formula; symmetry; functional; remark; result
Cu2RhBr6; C2/m; DFT-r2SCAN; -; mean spins with what they induce (Cu) 0.50 μB
PtMn₂Ba₃O₉; R-3m; DFT-r2SCAN; -; mean spins with what they induce (Mn) 2.9 μB
MnFr₃O₄; Imm2; r2SCAN+U+rVV10; -; mean spins with what they induce (Mn) 2 μB
Mn₄ZnCu₃O₁₂; Im-3; DFT-r2SCAN; -; "mean spins with what they induce (Cu) 0.81 μB; mean spins with what they induce (Mn) 2.85 μB"
KEuPSe4; Pnma; r2SCAN+U; -; mean spins with what they induce (Eu) 6.97 μB
CaCuSe₂O₆; C2/c; r2SCAN+U; -; mean spins with what they induce (Cu) 1 μB
Fe₂Na₂OSe₂; I4/mmm; DFT-r2SCAN; -; mean spins with what they induce (Fe) 4 μB
GdCrOS2; C2/m; DFT-r2SCAN; -; mean spins with what they induce (Gd) 7 μB
Al₄FeSc₂Si₂; I4/mmm; DFT-r2SCAN; -; mean spins with what they induce (Fe) 0.78 μB
GaNi₂Ac₃O₉; P-3m1; DFT-r2SCAN; -; mean spins with what they induce (Ni) 1 μB
CuBaO₂; P6₃/mmc; r2SCAN+U; -; mean spins with what they induce (Cu) 1 μB
MnEuSbF; P4/nmm; r2SCAN+U; -; "mean spins with what they induce (Eu) 7 μB; mean spins with what they induce (Mn) 4.73 μB"
GaMnSm₃S₇; P6₃; DFT-r2SCAN; -; mean spins with what they induce (Mn) 4.92 μB
Gd₂Te₄O₁₁; C2/c; DFT-r2SCAN; -; mean spins with what they induce (Gd) 7 μB
K3Mn2O8; R-3m; DFT-r2SCAN; -; mean spins with what they induce (Mn) 0.50 μB
MnY₂F₈; C2/m; r2SCAN+U; -; mean spins with what they induce (Mn) 5 μB
WSnFeO₆; C2/c; r2SCAN+U; -; mean spins with what they induce (Fe) 4 μB
MnMgTe₂; P-4m2; DFT-r2SCAN; -; mean spins with what they induce (Mn) 4.89 μB
RhCoBaO₆; P1; DFT-r2SCAN; -; "mean spins with what they induce (Co) 1.19 μB; mean spins with what they induce (Rh) 2.45 μB"
Pt₆NbTi; P4/mmm; DFT-r2SCAN; -; "mean spins with what they induce (Ti) 0.37 μB; mean spins with what they induce (Nb) 0.45 μB"
FeCuSe₂; P-42m; DFT-r2SCAN; -; mean spins with what they induce (Fe) 4.14 μB
IrNiLaGe₂; I-4m2; DFT-r2SCAN; -; mean spins with what they induce (Ni) 0.85 μB
KAgTcCl6; P-31c; r2SCAN+rVV10; -; mean spins with what they induce (Tc) 3 μB
Hf2Mn; C2/m; DFT-r2SCAN; With all its spins parallel, the crystal lies 21 meV per spin above this order in r2SCAN, which is far less than in the model. So its spins don't follow the model, and none of these values can be relied on; mean spins with what they induce (Mn) 3.05 μB